gamma′-trinickel aluminide (space group No. 221) by OFR2 → G (polycrystalline average) 99.4 GPa, polycrystalline Young's modulus E 258 GPa, orientation-averaged Poisson's ratio 0.296, elastic constant C11 283 GPa, elastic constant C12 174 GPa, elastic constant C13 174 GPa; vs observed: shear modulus = 77.3 GPa (L1_2), Young's modulus = 203.1 GPa (L1_2), Poisson's ratio = 0.308 (γ', polycrystalline average), C11 = 223 GPa (L1_2, single crystal, 298 K), C12 = 148 GPa (γ')
C49 zirconium disilicide by r2SCAN+rVV10 → G (polycrystalline average) 103 GPa, polycrystalline Young's modulus E 245 GPa, orientation-averaged Poisson's ratio 0.193, elastic constant C11 253 GPa, elastic constant C12 79.3 GPa, elastic constant C13 89.7 GPa; vs observed: Young's modulus = 259.97 GPa, Poisson's ratio = 0.22